Simulation summary

DFT (LDA) predicts that a free-standing 2D crystal of ordered Hf₀.₅Zr₀.₅SnSe₄ (uniaxial Δa/a_0 = +2.4% at fixed transverse dimensions, with a the shortest lattice vector) has an E(ε) − E(0) of 4.020 meV per atom and an in-plane uniaxial stress (+ tensile, − compressive) of 1.436 N/m.

PET-OMAD-S+D3(BJ) (machine-learned potential) gives ordered In₀.₄Al₀.₆As (No. 160) (ε_biax = +2% in the (0001) plane) an E(ε) − E(0) of 7.869 meV per atom and a ⟨σ_∥⟩ (tension positive) of 2.538 GPa.

DFT-PBEsol predicts that a free-standing 2D crystal of ordered BiSbSe₀.₅Te₂.₅ (uniaxial strain of +3% parallel to the shortest primitive vector) has an E(ε) − E(0) of 4.647 meV per atom and an in-plane uniaxial stress (+ tensile, − compressive) of 1.636 N/m.

GFN1-xTB (tight binding) predicts that CoAuNi2Si4 (Pm) (-2% biaxial strain in the (001) plane) (remark: doubtful: it relaxed to a cell whose proportions differ from the given one's by over 8%) has an E(ε) − E(0) of 4.345 meV per atom and a ⟨σ_∥⟩ (tension positive) of -2.458 GPa.

DFT-PBEsol gives KMgBi (No. 129) (+0.75% [100]/[001] shear strain) an E(ε) − E(0) of 0.058 meV per atom and a tangential stress of 0.074 GPa.

DFT-PBE predicts that Cd7S5Se2 (R3m) (-4.5% biaxial strain in the (0001) plane, other dimensions held) has an E(ε) − E(0) of 44.45 meV per atom and a ⟨σ_∥⟩ (tension positive) of -6.314 GPa.

rigid-ion Morse (force field) predicts that Sr3Zr2TiO9 (Cmmm) (+0.75% shear strain between [010] and [100]) has an E(ε) − E(0) of 0.249 meV per atom and a tangential stress of 0.784 GPa.

PET-OMAD-S (machine-learned potential) gives In4AlSb5 (Imm2) (+3.38% shear strain between [100] and [001]) an E(ε) − E(0) of 3.355 meV per atom and a tangential stress of 0.943 GPa.

SevenNet-0 (machine-learned potential) gives wurtzite InSb (P63mc) (+1.6% uniaxial strain along [1-100]) an E(ε) − E(0) of 1.036 meV per atom and an applied uniaxial stress (σ > 0 for tension) of 0.568 GPa.

MACE-MPA-0 (machine-learned potential) gives ordered Ge₀.₅Si₂.₅N₄ (No. 6) (ε_biax = -3% in the (001) plane) an E(ε) − E(0) of 28.18 meV per atom and a ⟨σ_∥⟩ (tension positive) of -14.36 GPa.

revTPSS predicts that cubic barium titanium oxide (+0.75% [110]/[001] shear strain) has an E(ε) − E(0) of 0.290 meV per atom and a tangential stress of 0.942 GPa.

DFT-PBE predicts that MgZn₂O₃ (No. 44) (ε_biax = +1% in the (001) plane) has an E(ε) − E(0) of 0.700 meV per atom and a ⟨σ_∥⟩ (tension positive) of 0.962 GPa.

DFT-r2SCAN gives InGaO₃ (No. 8) (uniaxial [010] strain of -1%) (remark: doubtful: it includes the strain energy of another functional's geometry) an E(ε) − E(0) of 0.493 meV per atom.

GFN1-xTB (tight binding) predicts that VTiCN (No. 123) (+2% axial strain along [001] at fixed cross-section) has an E(ε) − E(0) of 4.735 meV per atom and an applied uniaxial stress (σ > 0 for tension) of 7.562 GPa.

SevenNet-0 (machine-learned potential) gives NiZnTi2O6 (R3) (-3% uniaxial strain along [1-100]) an E(ε) − E(0) of 5.300 meV per atom and an applied uniaxial stress (σ > 0 for tension) of -5.403 GPa.

DFT-PBEsol gives 4H-carborundum (-1.5% (10-10) biaxial strain, out-of-plane dimension fixed) (remark: doubtful) an E(ε) − E(0) of 9.581 meV per atom.

PET-OMAD-S+D3(BJ) (machine-learned potential) gives Sr₆Ru₂ZnO₁₂ (No. 12) (+2.4% (001) biaxial strain, out-of-plane dimension fixed) an E(ε) − E(0) of 13.17 meV per atom and a ⟨σ_∥⟩ (tension positive) of 6.174 GPa.

DFT-PBE predicts that BCTSe (BaCu₂SnSe₄) (No. 40) (ε_biax = -1.6% in the (100) plane) has an E(ε) − E(0) of 2.558 meV per atom.

DFT-PBE predicts that Au2ClBr (I41md) (-3.6% biaxial strain in the (001) plane) has an E(ε) − E(0) of 4.395 meV per atom and a ⟨σ_∥⟩ (tension positive) of -0.605 GPa.

DFT (LDA) predicts that Ba₃SrTa₂O₉ (No. 164) (-4.5% (0001) biaxial strain, out-of-plane dimension fixed) has an E(ε) − E(0) of 69.06 meV per atom and a ⟨σ_∥⟩ (tension positive) of -17.86 GPa.

DFT-r2SCAN predicts that CuAu-ordered Ga2SbAs (P-4m2) (+1.6% biaxial strain in the (100) plane) has an E(ε) − E(0) of 5.146 meV per atom and a ⟨σ_∥⟩ (tension positive) of 2.013 GPa.

DFT-PBEsol predicts that δ-Pd2Al3 (P-3m1) (+3% biaxial strain in the (11-20) plane) (remark: doubtful) has an E(ε) − E(0) of 20.46 meV per atom.

DFT-PBEsol gives Ba₂ZrSnO₆ (No. 123) (uniaxial [110] strain of -2%) an E(ε) − E(0) of 5.131 meV per atom and an applied uniaxial stress (σ > 0 for tension) of -5.770 GPa.

GFN1-xTB (tight binding) gives InGa₅N₆ (No. 8) (uniaxial [001] strain of +2%) an E(ε) − E(0) of 2.683 meV per atom and an applied uniaxial stress (σ > 0 for tension) of 3.161 GPa.